PBEsol gives Ga₂AlAs₃ (space group Cm) (Cm configuration, 50% heteroatomic pairs) (remark: doubtful: it includes the strain energy of another functional's geometry) an energy relative to the Cm order with 44% unlike pairs of 0.365 meV/atom. LDA gives Cd2SSe (space group Cm) (Cm order with 56% unlike pairs) an energy relative to the Cm order with 44% unlike pairs of -2.326 meV/atom. PET-OMat-S (machine-learned potential) gives AlGaAs2 (space group Cm) an energy relative to the Cm order with 44% unlike pairs of 0.078 meV/atom. PBEsol gives Ga₃PAs₂ (space group Cm) an energy relative to the Cm order with 44% unlike pairs of 0.961 meV/atom. GFN1-xTB (tight binding) predicts that SnSi2Ge3 (space group Cm) has an energy relative to the Cm order with 44% unlike pairs of 13.24 meV/atom. r2SCAN predicts that MgZn₂O₃ (space group Cm) (Cm configuration, 39% heteroatomic pairs) (remark: doubtful: it includes the strain energy of another functional's geometry) has an energy relative to the Cm order with 44% unlike pairs of 0.547 meV/atom.